Computed values

ScHf$_{4}$In (Cmmm); DFT-r2SCAN; indium 5p occupation number per atom: 2.8; In 5p-band center vs. E$_{F}$ (occupied states): -2.05 eV
C$_{16}$H$_{12}$Br$_{2}$N$_{4}$O$_{2}$ (P$\bar{1}$); r2SCAN+rVV10; carbon 2p occupation number per atom: 2.7; normalized first moment of the occupied C 2p projected density of states about the VBM: -5.62 eV; hydrogen 1s occupation number per atom: 0.6; normalized first moment of the occupied H 1s projected density of states about the VBM: -6.78 eV; oxygen 2p occupation number per atom: 4.7; normalized first moment of the occupied O 2p projected density of states about the VBM: -4.95 eV
Sc$_{2}$Pt$_{3}$Cu$_{3}$ (Pmmm); DFT-r2SCAN; scandium 3d occupation number per atom: 1.9; Sc 3d-band center vs. E$_{F}$ (occupied states): -3.68 eV; platinum 5d occupation number per atom: 9.0; Pt 5d-band center vs. E$_{F}$ (occupied states): -4.07 eV; copper 3d occupation number per atom: 9.7; Cu 3d-band center vs. E$_{F}$ (occupied states): -3.38 eV
La$_{3}$Mg$_{3}$PtIn$_{2}$ (P$\bar{6}$2m); DFT-r2SCAN; indium 5s occupation number per atom: 1.3; In 5s-band center vs. E$_{F}$ (occupied states): -5.24 eV; indium 5p occupation number per atom: 2.7; In 5p-band center vs. E$_{F}$ (occupied states): -1.13 eV
FrMnP (P4/nmm); r2SCAN+rVV10; manganese 3d occupation number per atom: 5.5; normalized first moment of the occupied Mn 3d projected density of states about the VBM: -2.86 eV; phosphorus 3p occupation number per atom: 4.5; normalized first moment of the occupied P 3p projected density of states about the VBM: -2.48 eV
C$_{16}$H$_{16}$N$_{6}$O$_{12}$ (P$\bar{1}$); r2SCAN+rVV10; nitrogen 2p occupation number per atom: 2.5; normalized first moment of the occupied N 2p projected density of states about the VBM: -7.27 eV
LaNi2SnN (Cmcm); DFT-r2SCAN; lanthanum 5d occupation number per atom: 1.9; La 5d-band center vs. E$_{F}$ (occupied states): -2.74 eV; lanthanum 4f occupation number per atom: 0.2; La 4f-band center vs. E$_{F}$ (occupied states): -1.97 eV; nickel 3d occupation number per atom: 8.8; Ni 3d-band center vs. E$_{F}$ (occupied states): -1.89 eV
ZrZnGe$_{2}$ (P4/nmm); DFT-r2SCAN; zirconium 4d occupation number per atom: 3.3; Zr 4d-band center vs. E$_{F}$ (occupied states): -2.85 eV; zinc 3d occupation number per atom: 9.9; Zn 3d-band center vs. E$_{F}$ (occupied states): -8.35 eV; germanium 4s occupation number per atom: 1.4; Ge 4s-band center vs. E$_{F}$ (occupied states): -9.12 eV
Ca$_{8}$RhAg$_{2}$ (C2/m); DFT-r2SCAN; rhodium 4d occupation number per atom: 9.1; Rh 4d-band center vs. E$_{F}$ (occupied states): -1.84 eV; silver 4d occupation number per atom: 9.9; Ag 4d-band center vs. E$_{F}$ (occupied states): -4.94 eV
CH$_{2}$ClHgN$_{5}$ (P2$_{1}$/c); r2SCAN+rVV10; hydrogen 1s occupation number per atom: 0.5; normalized first moment of the occupied H 1s projected density of states about the VBM: -7.75 eV; chlorine 3p occupation number per atom: 5.7; normalized first moment of the occupied Cl 3p projected density of states about the VBM: -1.41 eV
CoAlW$_{2}$O$_{8}$ (P$\bar{1}$); r2SCAN+U; cobalt 3d occupation number per atom: 7.2; normalized first moment of the occupied Co 3d projected density of states about the VBM: -3.62 eV; aluminum 3p occupation number per atom: 0.6; normalized first moment of the occupied Al 3p projected density of states about the VBM: -6.66 eV; tungsten 5d occupation number per atom: 3.1; normalized first moment of the occupied W 5d projected density of states about the VBM: -6.04 eV
CaPd$_{5}$Au$_{6}$ (Cmmm); DFT-r2SCAN; palladium 4d occupation number per atom: 9.5; Pd 4d-band center vs. E$_{F}$ (occupied states): -2.11 eV; gold 5d occupation number per atom: 9.7; Au 5d-band center vs. E$_{F}$ (occupied states): -4.21 eV
Mn6YGe6 (P6/mmm); DFT-r2SCAN; yttrium 4d occupation number per atom: 2.4; Y 4d-band center vs. E$_{F}$ (occupied states): -3.08 eV; manganese 3d occupation number per atom: 5.9; Mn 3d-band center vs. E$_{F}$ (occupied states): -2.08 eV; germanium 4s occupation number per atom: 1.4; Ge 4s-band center vs. E$_{F}$ (occupied states): -8.96 eV
NaLi(NO$_{3}$)$_{2}$ (C2/c); DFT-r2SCAN; nitrogen 2p occupation number per atom: 1.8; normalized first moment of the occupied N 2p projected density of states about the VBM: -7.72 eV; oxygen 2p occupation number per atom: 4.5; normalized first moment of the occupied O 2p projected density of states about the VBM: -3.08 eV
BaZnAsO (P-3m1); DFT-r2SCAN; arsenic 4p occupation number per atom: 4.1; As 4p-band center vs. E$_{F}$ (occupied states): -2.95 eV; oxygen 2p occupation number per atom: 5.2; O 2p-band center vs. E$_{F}$ (occupied states): -3.07 eV
Fe$_{3}$Zn$_{22}$ (C2/m); DFT-r2SCAN; iron 3d occupation number per atom: 7.2; Fe 3d-band center vs. E$_{F}$ (occupied states): -2.18 eV; zinc 3d occupation number per atom: 10; Zn 3d-band center vs. E$_{F}$ (occupied states): -7.74 eV